Calculated properties

## ordered Sb2Se1.5Te1.5, Sn incorporated on the Sb sublattice (SnSb) (site 1 of 4) in a sheet, with 12.5% tin
r2SCAN+D3(BJ) results
remark: doubtful: the moment doesn't fit the electron count, so bands are partly filled on this k-mesh
calculated widest gap near the Fermi level: 0.445 eV
calculated gap between filled and empty levels: 0.000 eV

## Tl2SeI4 (space group I4/mmm), neutral I vacancy, 28-atom cell
HSE06 results
calculated widest gap near the Fermi level: 1.579 eV
calculated gap between filled and empty levels: 1.579 eV
net spin moment of the cell: 1 μB
largest spin moment on one atom: 0.412 μB